Calculated properties

vdW-DF-cx gives Ge substituting for Ga in InGaAl2O6 (R3m) (1 in 4) (remark: doubtful: it includes the strain energy of another functional's geometry) a substitution energy of 2.38 eV.

r2SCAN+D3(BJ)-ATM gives a Bi dopant on a S site (Bi_{S}) (site 2 of 2) in 4H-tin(IV) sulfide (1 of 16 replaced) a substitution energy of 2.28 eV.

HISS predicts that Hf3S2Te4 (P3m1) (remark: doubtful) has a near-Fermi-level density of states (DOS, window half-width ≈ 0.4 eV) of 0.077 states/eV per atom.

PBEsol predicts that CdAl4SbAs3Se (Pm) has a calculated E_gap of 0.76 eV.

r2SCAN predicts that a (1 0 0) slab of InGaPSb (Pmm2) (18.9-Å-thick slab) has a surface energy γ of 0.37 J/m².

WC gives Sc3PdPt2Sn3 (P-62m) a near-Fermi-level density of states (DOS, window half-width ≈ 0.4 eV) of 0.382 states/eV per atom.

r2SCAN gives the neutral Si self-interstitial (Si_{i}) in Sn4Ge9Si3 (P1) (periodic cell with 32 atoms) (remark: doubtful: a label or description may not fit the structure that was computed) a maximum host-atom displacement Δr_max of 2.524 angstrom.

r2SCAN gives a (0 1 0) slab of Ni2GeSi (Pmc21) (5.6-Å-thick slab) a near-Fermi-level density of states (DOS, window half-width ≈ 0.2 eV) of 0.611 states/eV per atom.